First-principles data

We ran r2SCAN+rVV10 on Ba2 Sb1 Se6 U1 (space group P2_1/c, no. 14) and found that its normalized first moment of the occupied Sb 5s projected density of states about the VBM is -8.55 eV, its Sb 5p orbital occupancy per atom is 2.4, its Se 4p orbital occupancy per atom is 4.7 and its normalized first moment of the occupied Se 4p projected density of states about the VBM is -2.11 eV.

When Cl2 I4 Ti1 Tl2 (space group C2/m, no. 12) is calculated with r2SCAN+rVV10, the normalized first moment of the occupied I 5p projected density of states about the VBM is -1.52 eV, the Cl 3p orbital occupancy per atom is 5.4 and the normalized first moment of the occupied Cl 3p projected density of states about the VBM is -2.92 eV.

We ran r2SCAN+rVV10 on As1 Ge1 Se1 (space group C2/m, no. 12) and found that its normalized first moment of the occupied As 4p projected density of states about the VBM is -3.18 eV, its Se 4p orbital occupancy per atom is 4.4 and its normalized first moment of the occupied Se 4p projected density of states about the VBM is -2.83 eV.

We ran r2SCAN+rVV10 on Sn2TeS3 (space group C2/m) and found that its normalized first moment of the occupied Te 5p projected density of states about the VBM is -1.79 eV, its S 3p orbital occupancy per atom is 4.6 and its normalized first moment of the occupied S 3p projected density of states about the VBM is -2.51 eV.

When La3SeI7 (space group P3m1) is calculated with r2SCAN+rVV10, the normalized first moment of the occupied I 5p projected density of states about the VBM is -1.21 eV.

When K2 Pb1 Se4 Zn2 (space group C2/m, no. 12) is calculated with r2SCAN+rVV10, the normalized first moment of the occupied Zn 3d projected density of states about the VBM is -7.08 eV, the Se 4p orbital occupancy per atom is 5.1 and the normalized first moment of the occupied Se 4p projected density of states about the VBM is -2.43 eV.

We ran r2SCAN+rVV10 on Cl6 Cs2 Li1 Sb1 (space group Fm-3m, no. 225) and found that its normalized first moment of the occupied Cl 3p projected density of states about the VBM is -2.30 eV.

When C12H18MoS6 (space group P-1, no. 2) is calculated with r2SCAN+rVV10, the normalized first moment of the occupied S 3p projected density of states about the VBM is -2.91 eV.

We ran r2SCAN+rVV10 on Pb1 Sr3 Te4 (space group Pmmm, no. 47) and found that its normalized first moment of the occupied Te 5p projected density of states about the VBM is -1.30 eV.

We ran r2SCAN+rVV10 on Ce1 Mn1 Rb1 S3 (space group Cmcm, no. 63) and found that its normalized first moment of the occupied Mn 3d projected density of states about the VBM is -3.73 eV, its S 3p orbital occupancy per atom is 4.9 and its normalized first moment of the occupied S 3p projected density of states about the VBM is -3.41 eV.

We ran r2SCAN+rVV10 on Ce2 K1 Na1 S4 (space group Imma, no. 74) and found that its normalized first moment of the occupied S 3p projected density of states about the VBM is -3.19 eV.

When Al1 Cs1 Rb2 Sb2 (space group Ibam, no. 72) is calculated with r2SCAN+rVV10, the normalized first moment of the occupied Sb 5s projected density of states about the VBM is -8.26 eV, the Sb 5p orbital occupancy per atom is 4.3 and the normalized first moment of the occupied Sb 5p projected density of states about the VBM is -1.30 eV.

When BiInSn2Te5 (space group Cmc21) is calculated with r2SCAN+rVV10, the normalized first moment of the occupied Te 5p projected density of states about the VBM is -2.15 eV.

We ran r2SCAN+rVV10 on At2 Sn2 Te1 (space group R-3m, no. 166) and found that its normalized first moment of the occupied Te 5p projected density of states about the VBM is -2.87 eV, its At 6p orbital occupancy per atom is 5.1 and its normalized first moment of the occupied At 6p projected density of states about the VBM is -2.69 eV.

When Ga1 Rb1 S2 (space group C2/c, no. 15) is calculated with r2SCAN+rVV10, the normalized first moment of the occupied S 3p projected density of states about the VBM is -1.60 eV.

We ran r2SCAN+rVV10 on Cu1 Sr1 Te3 Y1 (space group P2_1/m, no. 11) and found that its normalized first moment of the occupied Te 5p projected density of states about the VBM is -2.74 eV.

We ran r2SCAN+rVV10 on In2 S2 Te2 Zn1 (space group C2, no. 5) and found that its normalized first moment of the occupied Te 5s projected density of states about the VBM is -10.84 eV, its Te 5p orbital occupancy per atom is 4.5, its normalized first moment of the occupied Te 5p projected density of states about the VBM is -2.31 eV, its S 3p orbital occupancy per atom is 4.8 and its normalized first moment of the occupied S 3p projected density of states about the VBM is -2.99 eV.

When Cs3KMo2S8 (space group P-3m1) is calculated with r2SCAN+rVV10, the normalized first moment of the occupied S 3p projected density of states about the VBM is -1.56 eV.

When Cu2 K2 S4 U1 (space group C2/m, no. 12) is calculated with r²SCAN, the normalized first moment of the occupied U 5f projected density of states about the VBM is -1.00 eV, the S 3p orbital occupancy per atom is 4.8 and the normalized first moment of the occupied S 3p projected density of states about the VBM is -3.76 eV.

When CaLuCuSe3 (space group Cmcm) is calculated with r²SCAN, the normalized first moment of the occupied Se 4p projected density of states about the VBM is -3.05 eV.

When Cl6 Fr2 Gd1 K1 (space group Fm-3m, no. 225) is calculated with r2SCAN+rVV10, the normalized first moment of the occupied Cl 3p projected density of states about the VBM is -0.80 eV.

When Br7 Ga1 Rb4 (space group C2, no. 5) is calculated with r2SCAN+rVV10, the normalized first moment of the occupied Br 4p projected density of states about the VBM is -1.43 eV.

We ran r2SCAN+rVV10 on Bi3 Cl1 S4 (space group C2/m, no. 12) and found that its normalized first moment of the occupied Cl 3p projected density of states about the VBM is -2.38 eV.

When Br2 I2 Pd1 Tl2 (space group Pmm2, no. 25) is calculated with r2SCAN+rVV10, the normalized first moment of the occupied I 5p projected density of states about the VBM is -2.01 eV, the Br 4p orbital occupancy per atom is 5.3 and the normalized first moment of the occupied Br 4p projected density of states about the VBM is -2.56 eV.